DFT results

CGaNb2 MAX phase, silicon on the gallium site, site fraction 1/8 by HSE12 → average DOS within approximately ±0.4 eV of the Fermi level 0.287 states/eV per atom
AuB [Fmmm] by PBEsol → average volume per atom 14 Å³/atom
O3PtSr [Cmcm], neutral missing platinum atom, calculated in a cell of 30 atoms by HSE06 → theoretical largest energy gap near the Fermi level 0.512 eV, theoretical energy separation between the highest filled and lowest empty states 0.000 eV, M_tot per cell 4 μB, highest spin moment of any atom 0.416 μB
InAl5As5Sb [Pm], S substituting for As (site 2 of 5), 1 in 20 by HSE06 → energy of substitution 0.5 eV
ordered Hf0.5Ti0.5S2 [P21] by SevenNet-l3i5 (machine-learned potential) → average volume per atom 19 Å³/atom
CsRhSe2 [P-3m1], (11-20) facet, 5.8-Å-thick slab by HISS → ionization energy 3.7 eV
B3AlNAs2P [Amm2] by PBEsol → average volume per atom 13 Å³/atom
HfLaP2 [R-3m], neutral hafnium antisite on the lanthanum site, 28-atom cell, μ_i = μ_i(pure element) by r2SCAN → defect formation energy 1.9 eV